crystal; system; functional; remark; direct multiphonon capture cross-section at 150 K (hole capture at charge -1) [cm²]; direct multiphonon capture cross-section at 450 K (hole capture at charge -1) [cm²]; direct multiphonon capture coefficient at 300 K (hole capture at charge -1) [cm³/s]; activation energy of the capture cross-section near 300 K (hole capture at charge -1) [eV]
zinc blende silicon carbide; Cu at the Si position (Cu_Si), net spin 3 μB at charge 0 and 2 μB at charge -1; HSE06 + one-dimensional multiphonon theory; "the spin is unsure; the carrier changes its orbital on the way; from an extrapolated curve; other routes probably dominate; such values missed their lab check badly, and real capture can be far faster"; 3.1e-20; 7.8e-20; 3.3e-13; 0.03